First-principles data

the aqueous equilibrium [Co(C2H7NO)(H2O)4]³⁺ ⇌ [Co(C2H6NO)(H2O)4]²⁺ + H⁺, ligand, in any protonation state: ethanolamine by DLPNO-CCSD(T)/CBS//B3LYP-D4 plus ωB97M-V/SMD solvation with no outer waters and a literature proton hydration energy (remark: the same calculation in ωB97M-V/SMD missed its lab check; the method's mean absolute error on like measurements is 4.4 log units) => acid dissociation exponent at 25 °C -7.1
aqueous reaction of [TaO(C<sub>2</sub>H<sub>4</sub>NO<sub>2</sub>)(OH)<sub>3</sub>]⁻ with H<sub>2</sub>O to give [TaO(C<sub>2</sub>H<sub>4</sub>NO<sub>2</sub>)(OH)<sub>4</sub>]²⁻ and H⁺, ligand, in any protonation state: glycinate by PBE0-D3(BJ)/SMD//B3LYP-D4 with 12 explicit outer waters (remark: the same calculation in ωB97M-V/SMD missed its lab check; the method's mean absolute error on like measurements is 2.2 log units) => acid dissociation exponent at 25 °C 11.2
formation of [Al(C<sub>10</sub>H<sub>12</sub>N<sub>2</sub>O<sub>8</sub>)]⁻ from aqueous [Al(C<sub>10</sub>H<sub>13</sub>N<sub>2</sub>O<sub>8</sub>)(H<sub>2</sub>O)] with release of H<sub>2</sub>O and H⁺, ligand, in any protonation state: ethylenediaminetetraacetate by PBE0-D3(BJ)/SMD//B3LYP-D4 with 12 explicit outer waters (remark: the same calculation in ωB97M-V/SMD missed its lab check; the method's mean absolute error on like measurements is 2.2 log units) => acid dissociation exponent at 25 °C 1.1
aqueous ionization of [Y(C<sub>2</sub>O<sub>4</sub>)(H<sub>2</sub>O)<sub>7</sub>]⁺ to [Y(C<sub>2</sub>O<sub>4</sub>)(OH)(H<sub>2</sub>O)<sub>5</sub>] and H⁺ accompanied by H<sub>2</sub>O loss, ligand, in any protonation state: oxalate by PBE0-D3(BJ)/SMD//B3LYP-D4 with no outer waters and a literature proton hydration energy (remark: the same calculation in ωB97M-V/SMD missed its lab check; the method's mean absolute error on like measurements is 4.1 log units) => acid dissociation exponent at 25 °C 7.4
the aqueous equilibrium [Pb(C2H4NO2)(H2O)3]⁺ ⇌ [Pb(C2H4NO2)(OH)(H2O)] + H2O + H⁺, ligand, in any protonation state: glycinate by LC-ωPBE-D3(BJ)/SMD//B3LYP-D4 with no outer waters and a literature proton hydration energy (remark: the same calculation in ωB97M-V/SMD missed its lab check; the method's mean absolute error on like measurements is 4.1 log units) => acid dissociation exponent at 25 °C 8.3
loss of H⁺ from [Sn(C<sub>2</sub>H<sub>3</sub>O<sub>2</sub>)(H<sub>2</sub>O)<sub>3</sub>]⁺ to give [Sn(C<sub>2</sub>H<sub>3</sub>O<sub>2</sub>)(OH)(H<sub>2</sub>O)<sub>2</sub>] in water, ligand, in any protonation state: acetate by PBE0-D3(BJ)/SMD//B3LYP-D4 with 12 explicit outer waters (remark: the same calculation in ωB97M-V/SMD missed its lab check; the method's mean absolute error on like measurements is 2.2 log units) => acid dissociation exponent at 25 °C 3.3
loss of H⁺ from [Y(C<sub>2</sub>H<sub>7</sub>O<sub>7</sub>P<sub>2</sub>)(H<sub>2</sub>O)<sub>6</sub>]²⁺ to form [Y(C<sub>2</sub>H<sub>6</sub>O<sub>7</sub>P<sub>2</sub>)(H<sub>2</sub>O)<sub>6</sub>]⁺ in aqueous solution, ligand, in any protonation state: 1-hydroxyethane-1,1-diphosphonate by PBE0-D3(BJ)/SMD//B3LYP-D4 with 12 explicit outer waters (remark: the same calculation in ωB97M-V/SMD missed its lab check; the method's mean absolute error on like measurements is 2.2 log units) => acid dissociation exponent at 25 °C -3.5
loss of H⁺ from [Bi(C<sub>6</sub>H<sub>4</sub>O<sub>2</sub>)(H<sub>2</sub>O)<sub>3</sub>]⁺ to give [Bi(C<sub>6</sub>H<sub>4</sub>O<sub>2</sub>)(OH)(H<sub>2</sub>O)<sub>2</sub>] in water, ligand, in any protonation state: catecholate by PBE0-D3(BJ)/SMD//B3LYP-D4 with no outer waters and a literature proton hydration energy (remark: the same calculation in ωB97M-V/SMD missed its lab check; the method's mean absolute error on like measurements is 4.1 log units) => acid dissociation exponent at 25 °C 3.8
loss of H⁺ from [Cd(C<sub>2</sub>H<sub>8</sub>N<sub>2</sub>)(H<sub>2</sub>O)<sub>4</sub>]²⁺ to form [Cd(C<sub>2</sub>H<sub>8</sub>N<sub>2</sub>)(OH)(H<sub>2</sub>O)<sub>3</sub>]⁺ in aqueous solution, ligand, in any protonation state: ethylenediamine by ωB97M-V/SMD//B3LYP-D4 with 12 explicit outer waters (remark: this method missed its lab check; the method's mean absolute error on like measurements is 1.6 log units) => acid dissociation exponent at 25 °C 8.8, Δ<sub>r</sub>G° at 25 °C 50.5 kJ/mol
conversion of aqueous [Au(C<sub>2</sub>H<sub>5</sub>NO<sub>2</sub>)(OH)(H<sub>2</sub>O)<sub>2</sub>]²⁺ to [Au(C<sub>2</sub>H<sub>4</sub>NO<sub>2</sub>)(OH)(H<sub>2</sub>O)]⁺ and H⁺ accompanied by loss of one H<sub>2</sub>O, ligand, in any protonation state: glycinate by ωB97M-V/SMD//B3LYP-D4 with no outer waters and a literature proton hydration energy (remark: this method missed its lab check; the method's mean absolute error on like measurements is 4.1 log units) => acid dissociation exponent at 25 °C -12.1, Δ<sub>r</sub>G° at 25 °C -68.9 kJ/mol
aqueous-phase deprotonation [Ru(C<sub>3</sub>H<sub>4</sub>N<sub>2</sub>)<sub>2</sub>(H<sub>2</sub>O)<sub>4</sub>]³⁺ → [Ru(C<sub>3</sub>H<sub>4</sub>N<sub>2</sub>)<sub>2</sub>(OH)(H<sub>2</sub>O)<sub>3</sub>]²⁺ + H⁺, ligand, in any protonation state: pyrazole by LC-ωPBE-D3(BJ)/SMD//B3LYP-D4 with no outer waters and a literature proton hydration energy (remark: the same calculation in ωB97M-V/SMD missed its lab check; the method's mean absolute error on like measurements is 4.1 log units) => acid dissociation exponent at 25 °C -4.0
aqueous-phase deprotonation [Ce(C<sub>3</sub>H<sub>3</sub>O<sub>4</sub>)(H<sub>2</sub>O)<sub>7</sub>]³⁺ → [Ce(C<sub>3</sub>H<sub>3</sub>O<sub>4</sub>)(OH)(H<sub>2</sub>O)<sub>6</sub>]²⁺ + H⁺, ligand, in any protonation state: malonate by ωB97M-V/SMD//B3LYP-D4 with no outer waters and a literature proton hydration energy (remark: this method missed its lab check; the method's mean absolute error on like measurements is 4.1 log units) => acid dissociation exponent at 25 °C -7.2, Δ<sub>r</sub>G° at 25 °C -41.3 kJ/mol
Cd(C<sub>3</sub>H<sub>2</sub>O<sub>4</sub>)(H<sub>2</sub>O)<sub>6</sub>(aq) = Cd(C<sub>3</sub>H<sub>2</sub>O<sub>4</sub>)(OH)(H<sub>2</sub>O)<sub>3</sub>⁻ + 2 H<sub>2</sub>O + H⁺, ligand, in any protonation state: malonate by ωB97M-V/C-PCM//B3LYP-D4 with no outer waters and a literature proton hydration energy (remark: the same calculation in ωB97M-V/SMD missed its lab check) => acid dissociation exponent at 25 °C 10.0
Hg(SO<sub>4</sub>)(H<sub>2</sub>O)<sub>5</sub>(aq) = Hg(SO<sub>4</sub>)(OH)(H<sub>2</sub>O)<sub>2</sub>⁻ + 2 H<sub>2</sub>O + H⁺, ligand, in any protonation state: sulfate by r²SCAN-D4/SMD//B3LYP-D4 with no outer waters and a literature proton hydration energy (remark: the same calculation in ωB97M-V/SMD missed its lab check; the method's mean absolute error on like measurements is 4.0 log units) => acid dissociation exponent at 25 °C -1.4
loss of H⁺ from [Mn(C<sub>2</sub>H<sub>4</sub>NO<sub>2</sub>)(H<sub>2</sub>O)<sub>4</sub>]⁺ to give [Mn(C<sub>2</sub>H<sub>4</sub>NO<sub>2</sub>)(OH)(H<sub>2</sub>O)<sub>3</sub>] in water, ligand, in any protonation state: glycinate by ωB97M-V/SMD//B3LYP-D4 with no outer waters and a literature proton hydration energy (remark: this method missed its lab check; the method's mean absolute error on like measurements is 4.1 log units) => acid dissociation exponent at 25 °C 10.6, Δ<sub>r</sub>G° at 25 °C 60.7 kJ/mol
loss of H⁺ from [ScF<sub>2</sub>(H<sub>2</sub>O)<sub>4</sub>]⁺ to give [ScF<sub>2</sub>(OH)(H<sub>2</sub>O)<sub>3</sub>] in water by r²SCAN-D4/SMD//B3LYP-D4 with 12 explicit outer waters (remark: the same calculation in ωB97M-V/SMD missed its lab check; the method's mean absolute error on like measurements is 2.6 log units) => acid dissociation exponent at 25 °C 8.9